Relaxed structures from a DFT study of C2H4 adsorbed on Ge(100)-(2×1), with one OH and one H on each dimer, and every OH on the same side of the row

They can include metastable forms and reference structures, such as a clean host or a free molecule. Learned potentials proposed many of the starting structures, and made any amorphous part.

A slab (C2Ge56H28O4), relaxed in r2SCAN+rVV10 with the first 32 atoms held:
90
Lattice="11.3135 0 0 0 11.3135 0 0 0 32" pbc="T T F"
H 3.679 0.85 5.012
H 9.329 0.845 5
H 4.81 1.982 5.005
H 10.466 1.981 5.005
H 0.845 3.673 5
H 6.507 3.678 5.011
H 1.98 4.81 5.005
H 7.639 4.811 5.005
H 3.673 6.502 5
H 9.335 6.507 5.012
H 4.809 7.638 5.005
H 10.467 7.639 5.005
H 0.85 9.335 5.012
H 6.502 9.33 5
H 1.982 10.467 5.005
H 7.637 10.466 5.005
Ge 2.828 0 5.94
Ge 8.485 0 5.94
Ge 0 2.828 5.94
Ge 5.657 2.828 5.94
Ge 2.828 5.657 5.94
Ge 8.485 5.657 5.94
Ge 0 8.485 5.94
Ge 5.657 8.485 5.94
Ge 1.414 1.414 7.354
Ge 7.071 1.414 7.354
Ge 4.243 4.243 7.354
Ge 9.899 4.243 7.354
Ge 1.414 7.071 7.354
Ge 7.071 7.071 7.354
Ge 4.243 9.899 7.354
Ge 9.899 9.899 7.354
Ge 11.29 0.02 8.761
Ge 8.496 2.803 8.76
Ge 2.809 2.851 8.761
Ge 0.028 5.643 8.759
Ge 5.634 5.676 8.761
Ge 2.842 8.458 8.759
Ge 8.465 8.508 8.761
Ge 5.682 11.302 8.76
Ge 4.257 1.432 10.095
Ge 7.058 4.232 10.095
Ge 9.914 7.084 10.089
Ge 1.404 9.889 10.09
Ge 9.888 1.407 10.248
Ge 4.232 7.062 10.25
Ge 7.075 9.908 10.248
Ge 1.42 4.249 10.25
Ge 8.52 5.629 11.419
Ge 2.861 11.284 11.419
Ge 5.64 2.851 11.507
Ge 11.301 8.501 11.495
Ge 8.48 0.003 11.729
Ge 11.307 2.83 11.68
Ge 2.826 5.655 11.732
Ge 5.653 8.486 11.679
Ge 1.504 1.329 12.91
Ge 7.165 6.988 12.907
Ge 6.99 1.493 13.03
Ge 9.836 4.308 13.008
Ge 1.332 7.145 13.024
Ge 4.181 9.963 13.005
Ge 4.299 4.191 13.101
Ge 9.951 9.838 13.078
Ge 6.254 5.176 14.246
Ge 0.589 10.814 14.226
Ge 5.135 0.506 14.279
Ge 3.321 2.251 14.253
Ge 7.979 3.348 14.278
Ge 10.791 6.166 14.279
Ge 8.981 7.912 14.254
Ge 2.325 8.997 14.271
H 5.489 0.126 15.726
H 8.358 2.998 15.727
H 11.151 5.788 15.725
H 2.69 8.655 15.725
O 0.373 0.253 15.86
O 2.731 2.604 15.915
O 6.075 5.962 15.856
O 8.42 8.308 15.911
H 2.019 1.987 16.136
H 7.704 7.702 16.153
H 5.731 5.34 16.518
H 11.269 10.972 16.492
H 5.25 2.58 17.027
H 3.535 4.19 17.649
C 5.463 3.366 17.744
C 4.525 4.242 18.088
H 6.46 3.394 18.17
H 4.719 5.024 18.814

A slab (C2Ge56H28O4), relaxed in r2SCAN+rVV10 with the first 32 atoms held:
90
Lattice="11.3135 0 0 0 11.3135 0 0 0 32" pbc="T T F"
H 3.679 0.85 5.012
H 9.329 0.845 5
H 4.81 1.982 5.005
H 10.466 1.981 5.005
H 0.845 3.673 5
H 6.507 3.678 5.011
H 1.98 4.81 5.005
H 7.639 4.811 5.005
H 3.673 6.502 5
H 9.335 6.507 5.012
H 4.809 7.638 5.005
H 10.467 7.639 5.005
H 0.85 9.335 5.012
H 6.502 9.33 5
H 1.982 10.467 5.005
H 7.637 10.466 5.005
Ge 2.828 0 5.94
Ge 8.485 0 5.94
Ge 0 2.828 5.94
Ge 5.657 2.828 5.94
Ge 2.828 5.657 5.94
Ge 8.485 5.657 5.94
Ge 0 8.485 5.94
Ge 5.657 8.485 5.94
Ge 1.414 1.414 7.354
Ge 7.071 1.414 7.354
Ge 4.243 4.243 7.354
Ge 9.899 4.243 7.354
Ge 1.414 7.071 7.354
Ge 7.071 7.071 7.354
Ge 4.243 9.899 7.354
Ge 9.899 9.899 7.354
Ge 11.293 0.023 8.761
Ge 2.805 2.848 8.76
Ge 8.511 2.817 8.759
Ge 0.009 5.632 8.76
Ge 5.636 5.681 8.761
Ge 2.856 8.472 8.758
Ge 8.462 8.505 8.762
Ge 5.671 11.285 8.759
Ge 4.232 1.401 10.088
Ge 7.086 4.262 10.092
Ge 9.885 7.062 10.097
Ge 1.429 9.913 10.089
Ge 9.902 1.423 10.247
Ge 1.402 4.236 10.247
Ge 4.247 7.08 10.25
Ge 7.061 9.89 10.251
Ge 5.691 2.798 11.412
Ge 0.035 8.458 11.419
Ge 2.816 0.016 11.497
Ge 8.466 5.68 11.51
Ge 8.483 -0.001 11.679
Ge 11.305 2.833 11.726
Ge 2.819 5.661 11.678
Ge 5.653 8.484 11.735
Ge 4.332 4.157 12.895
Ge 9.99 9.81 12.909
Ge 7.011 1.481 13.001
Ge 9.819 4.324 13.031
Ge 1.348 7.135 13.01
Ge 4.159 9.973 13.031
Ge 1.461 1.353 13.075
Ge 7.118 7.015 13.106
Ge 3.41 2.336 14.215
Ge 5.149 0.525 14.263
Ge 7.965 3.334 14.28
Ge 6.143 5.066 14.252
Ge 10.803 6.179 14.283
Ge 9.07 8.001 14.251
Ge 2.299 8.995 14.282
Ge 0.491 10.743 14.253
H 5.513 0.211 15.723
H 8.314 2.953 15.727
H 11.182 5.827 15.73
H 2.655 8.616 15.729
O 3.206 3.1 15.846
O 5.525 5.399 15.908
O 8.905 8.766 15.87
O 11.254 11.152 15.91
H 4.799 4.787 16.102
H 5.379 7.968 16.21
H 10.547 10.544 16.17
H 8.149 8.431 16.378
H 2.784 2.516 16.485
C 5.926 8.433 17.023
H 5.885 9.513 17.102
H 6.625 6.612 17.795
C 6.604 7.691 17.892
H 7.143 8.137 18.721

A slab (C2Ge56H28O4), relaxed in r2SCAN+rVV10 with the first 32 atoms held:
90
Lattice="11.3135 0 0 0 11.3135 0 0 0 32" pbc="T T F"
H 3.679 0.85 5.012
H 9.329 0.845 5
H 4.81 1.982 5.005
H 10.466 1.981 5.005
H 0.845 3.673 5
H 6.507 3.678 5.011
H 1.98 4.81 5.005
H 7.639 4.811 5.005
H 3.673 6.502 5
H 9.335 6.507 5.012
H 4.809 7.638 5.005
H 10.467 7.639 5.005
H 0.85 9.335 5.012
H 6.502 9.33 5
H 1.982 10.467 5.005
H 7.637 10.466 5.005
Ge 2.828 0 5.94
Ge 8.485 0 5.94
Ge 0 2.828 5.94
Ge 5.657 2.828 5.94
Ge 2.828 5.657 5.94
Ge 8.485 5.657 5.94
Ge 0 8.485 5.94
Ge 5.657 8.485 5.94
Ge 1.414 1.414 7.354
Ge 7.071 1.414 7.354
Ge 4.243 4.243 7.354
Ge 9.899 4.243 7.354
Ge 1.414 7.071 7.354
Ge 7.071 7.071 7.354
Ge 4.243 9.899 7.354
Ge 9.899 9.899 7.354
Ge 11.294 0.022 8.76
Ge 2.806 2.848 8.759
Ge 8.512 2.817 8.76
Ge 0.009 5.632 8.762
Ge 5.638 5.681 8.761
Ge 2.857 8.471 8.759
Ge 8.463 8.502 8.762
Ge 5.672 11.282 8.759
Ge 4.232 1.4 10.086
Ge 7.088 4.263 10.094
Ge 9.884 7.06 10.101
Ge 1.428 9.911 10.089
Ge 9.903 1.42 10.247
Ge 1.404 4.235 10.246
Ge 4.252 7.08 10.252
Ge 7.062 9.886 10.253
Ge 5.693 2.796 11.408
Ge 0.035 8.456 11.421
Ge 2.814 0.017 11.494
Ge 8.463 5.68 11.518
Ge 11.308 2.83 11.724
Ge 2.824 5.66 11.676
Ge 5.658 8.481 11.743
Ge 8.487 11.307 11.678
Ge 4.336 4.155 12.893
Ge 9.988 9.802 12.915
Ge 7.015 1.477 12.994
Ge 9.824 4.32 13.028
Ge 1.355 7.135 13.008
Ge 4.157 9.975 13.026
Ge 1.46 1.351 13.077
Ge 7.119 7.009 13.129
Ge 3.412 2.336 14.212
Ge 5.15 0.528 14.257
Ge 7.976 3.322 14.276
Ge 6.148 5.043 14.263
Ge 10.817 6.17 14.281
Ge 9.085 7.985 14.267
Ge 2.304 8.994 14.284
Ge 0.491 10.738 14.254
H 5.515 0.209 15.717
H 8.323 2.937 15.721
H 11.195 5.817 15.727
H 2.668 8.616 15.728
H 5.588 9.071 15.715
O 3.221 3.099 15.845
O 5.534 5.312 15.932
O 8.98 8.685 15.921
O 11.255 11.148 15.911
H 4.805 4.696 16.104
H 10.569 10.521 16.183
H 8.104 8.592 16.328
H 2.806 2.515 16.488
H 5.592 7.437 16.584
C 5.804 8.5 16.614
C 6.297 9.096 17.695
H 6.504 10.16 17.718
H 6.508 8.537 18.599
